[r2SCAN meta-GGA] edgarbaileyite (Hg₆Si₂O₇), (101̄) facet: γ_surf = 0.43 J m⁻²
[HSE06 hybrid DFT] orthorhombic copper zinc silicon selenide: enthalpy of formation = -0.55 eV/atom